the reaction MoOI2* → MoOI* + I* on Mo(110) precovered with 10.7 O per nm², 1.12 nm² cell by harmonic transition-state theory on RPBE//rev-vdW-DF2 (remark: the layer rearranges into a higher form than its reference, and a lower one may exist; the layer has a lower arrangement that the search missed; the barrier may be too high, as the path starts above the reactants' lowest state; no saddle, and the path may rise further) → log10 of the backward rate constant in s⁻¹ (300 °C, per site at unit coverages) -9.6